Simulation summary

Q: What does r²SCAN give for the barium palladium oxide BaPd<sub>8</sub>O<sub>16</sub> (Pc, monoclinic)?
A: The average volume per atom is 12.4 A^3/atom.